{"compound": "amorphous SiO₂ film surface with an areal OH density of 4.1/nm²", "system": "reaction O-[C3H9Si]* + GaCl3 → O-GaCl2* + [C3H9Si]Cl at a full inhibitor layer of (dimethylamino)trimethylsilane (bound by SiMe3(NMe2) + H* → SiC3H9* + C2H7N; 2.8 per nm²), 1.45 nm² cell, gas at 10 Pa", "method": "transition-state theory on ωB97M-V//r²SCAN+rVV10", "remark": "not checked against measurements; one patch of a glass that a learned potential made; the slab has a lower form; with estimated vibrations", "log10 of the first-order rate constant for reaction of the adsorbed species, in s⁻¹, at 250 °C": -1.0}
{"compound": "bare W(110)", "system": "reaction Hf(MeCp)2Me(OMe) → Hf(MeCp)2(OMe)* + Me* (Hf(MeCp)2Me(OMe) = methoxo(methyl)bis(methylcyclopentadienyl)hafnium) at a full inhibitor layer of butanethiol (bound by BuSH → C4H9S* + ½ H2; 6.1 per nm²), less one molecule per cell,, 1.48 nm² cell", "method": "optB88-vdW//r²SCAN+rVV10", "remark": "not checked against measurements; from a constrained structure, not a true saddle; the reference layer relaxed to a lower form", "apparent activation energy relative to the separated reactants [eV]": 4.87, "reaction barrier from the adsorbed state [eV]": 5.83, "increase in TS energy caused by the inhibitor, relative to the uninhibited surface, each at its best site [eV]": 7.28}
{"compound": "clean (100)-oriented TiN surface", "system": "reaction [C4H10Si]H* + MoCl5 → [C4H10Si]MoCl4* + HCl at a full inhibitor layer of butylsilane (bound by SiH3(nBu) → SiC4H11* + ½ H2; 5.6 per nm²), less one molecule per cell,, 1.78 nm² cell, gas at 10 Pa", "method": "transition-state theory on optB88-vdW//r²SCAN+rVV10", "remark": "not checked against measurements; a lower path may exist; from a constrained structure, not a true saddle; other bonds change too; the true top may be higher; with estimated vibrations", "base-10 logarithm of the reactive sticking coefficient, 400 °C": -22.9}
{"compound": "aminated monoclinic HfO2(001), with 3.8 bridging NH2 and 3.8 bridging OH per nm²", "system": "tricarbonyl(trimethylenemethane)ruthenium adsorbed, 1.06 nm² cell", "method": "transition-state theory on r²SCAN+rVV10", "remark": "not checked against measurements; a lower, reacted state exists; the slab has a lower form", "activation energy of non-dissociative desorption at 250 °C (Arrhenius) [eV]": 0.57, "log10 of the pre-exponential factor for molecular desorption in s⁻¹ at 250 °C": 17.3, "common logarithm of k_des in s⁻¹ for the molecularly adsorbed species leaving intact at 150 °C": 10.5, "common logarithm of k_des in s⁻¹ for the molecularly adsorbed species leaving intact at 250 °C": 11.8, "common logarithm of k_des in s⁻¹ for the molecularly adsorbed species leaving intact at 350 °C": 12.7}
{"compound": "bare Ru(0001) slab", "system": "reaction CoCp2 → C10H9Co* + H* (by C-H scission; CoCp2 = bis(cyclopentadienyl)cobalt) at a full inhibitor layer of acetic acid (bound by AcOH → C2H3O2* + ½ H2; 7.6 per nm²), 1.57 nm² cell", "method": "optB88-vdW//r²SCAN+rVV10", "remark": "not checked against measurements; from a constrained structure, not a true saddle; the inhibitors move aside, over an unknown barrier", "apparent activation energy relative to the separated reactants [eV]": 5.18, "reaction barrier from the adsorbed state [eV]": 5.63, "increase in TS energy caused by the inhibitor, relative to the uninhibited surface, each at its best site [eV]": 6.47}
{"compound": "amorphous Al2O3 with 7.2 OH per nm²", "system": "GaCl3 adsorbed on a full inhibitor layer of aniline (bound by aniline + OH* → C6H6N* + H2O; 4.5 per nm²), less one molecule per cell,, 1.11 nm² cell", "method": "transition-state theory on HSE06-D3(BJ)//r²SCAN+rVV10", "remark": "not checked against measurements; it binds more strongly between the inhibitors; one patch of a glass that a learned potential made; rates may be too high at low temperature; the slab has a lower form; with estimated vibrations", "activation energy of non-dissociative desorption at 250 °C (Arrhenius) [eV]": 1.26, "common logarithm of k_des in s⁻¹ for the molecularly adsorbed species leaving intact at 150 °C": 3.5, "common logarithm of k_des in s⁻¹ for the molecularly adsorbed species leaving intact at 250 °C": 6.4, "common logarithm of k_des in s⁻¹ for the molecularly adsorbed species leaving intact at 350 °C": 8.3}
{"compound": "disordered RuO2 layer on Ru(0001), with 3.8 OH per nm² (a model of ruthenium's native oxide)", "system": "reaction O-H* + Hf(NMe2)4 → O-Hf(NMe2)3* + HNMe2 (Hf(NMe2)4 = tetrakis(dimethylamido)hafnium) at a full inhibitor layer of bis(dimethylamino)dimethylsilane (bound by SiMe2(NMe2)2 + H* → SiC4H12N* + C2H7N; 1.9 per nm²), less one molecule per cell,, 1.57 nm² cell", "method": "optB88-vdW//r²SCAN+rVV10", "remark": "not checked against measurements; from a constrained structure, not a true saddle; its electronic state is in doubt; one patch of a glass that a learned potential made; the products lie above the transition state", "apparent activation energy relative to the separated reactants [eV]": -3.28, "increase in TS energy caused by the inhibitor, relative to the uninhibited surface, each at its best site [eV]": -0.06}
{"compound": "a-WO₃ surface (4.1 OH nm⁻²) representing the native oxide of tungsten", "system": "reaction [C4H9O3P]H* + MoO2Cl2 → [C4H9O3P]MoO2Cl* + HCl at a full inhibitor layer of butylphosphonic acid (bound by BuPO3H2 + OH* → PC4H10O3* + H2O; 1.4 per nm²), 1.46 nm² cell, gas at 10 Pa", "method": "transition-state theory on ωB97M-V//r²SCAN+rVV10", "remark": "not checked against measurements; one patch of a glass that a learned potential made; with estimated vibrations", "log10(net TOF / s⁻¹) at 250 °C, without competing reactions": -0.1, "log10(net TOF / s⁻¹) at 400 °C, without competing reactions": -0.3, "log10(net TOF / s⁻¹) at 550 °C, without competing reactions": -0.4}